DFT results

Task: estimate the SevenNet-l3i5 (machine-learned potential) result for Li2NbO6Ta (R3) (at 6 GPa).
Answer: average volume per atom 10.5 Å^3/atom

Q: What does DFT-LDA give for Ta2Si3C4Ge (P3m1)?
A: The density of states within about 0.2 eV of the Fermi energy is 0.467 states/eV per atom.

Q: What does r2SCAN meta-GGA give for TiSiO4 (Cmmm) (on the lattice of SnSiO4)?
A: The theoretical minimum vertical band gap is 1.396 eV.

Task: estimate the DFT-LDA result for Al3GaInN5 (R3m).
Answer: lowest q = 0 optical phonon frequency ν_opt (minus sign if imaginary) 101.0 cm-1

Task: estimate the PET-MAD-S 1.6+D3(BJ) (machine-learned potential) result for Br2Cl2NaSb (Pm) (biaxially strained by +3% in the (100) plane).
Answer: average volume per atom 30.1 Å^3/atom

Q: What does EAM (force field) give for Pb4Pt (P4/nbm) (biaxially strained by -2.25% in the (100) plane, cell otherwise fixed)?
A: The E_strain is 8.270 meV atom⁻¹ and the average of the two in-plane principal stresses (tension taken as positive) is -2.178 GPa.

Q: What does MACE-MPA-0+D3(BJ) (machine-learned potential) give for BaO2STi (P4/mmm)?
A: The formation energy from the elements is -2.60 eV atom⁻¹.

Q: What does PBE+D3(BJ) give for HfO8Si2Zr (Pmm2)?
A: The average volume per atom is 11.0 Å^3/atom.

Task: estimate the r2SCAN meta-GGA result for VWSi4 (Cmmm).
Answer: lattice parameter a 4.489 Å, length of lattice vector b 7.780 Å, unit-cell parameter c 4.483 Å, D_calc 7.364 g/cc, average distance from each atom to its closest neighbor 2.567 Å and shortest V–neighbor distance in the first coordination shell 2.576 Å

Q: What does DFT (PBEsol) give for Al4AsSb3 (R3m)?
A: The B0 is 57 GPa.

Task: estimate the PET-MAD-S 1.6 (machine-learned potential) result for As8B5Sc3 (Pm).
Answer: lowest q = 0 optical phonon frequency ν_opt (minus sign if imaginary) 62.16 cm-1

Task: estimate the HSE06@PBE result for rutile germanium oxide (at 16 GPa).
Answer: theoretical energy gap 4.59 eV
When GeO2 (rutile, P42/mnm) at ambient pressure is measured, the optical gap is 5.35 eV (direct-allowed transition).

Q: What does PBE+D3(BJ) give for BiSb3Te6 (R3m) (-2.4% axial strain in the [1-100] direction)?
A: The average lateral strain is 0.806 %.

Q: What does r²SCAN+D3(BJ) give for Cu2AuIn (F-43m) (at 16 GPa)?
A: The density of states within about 0.2 eV of the Fermi energy is 0.234 states/eV per atom and the ⟨vF⟩ is 13.94 10⁵ m/s.

Q: What does r2SCAN meta-GGA give for GeO6SnTi2 (Fm-3m) (remark: doubtful)?
A: The me* is 0.66 m_0.

Task: estimate the DFT (PBEsol) result for Hf3ScTi4Si8 (Pm).
Answer: average Sc-site bond length (7 nearest neighbors) 2.712 Å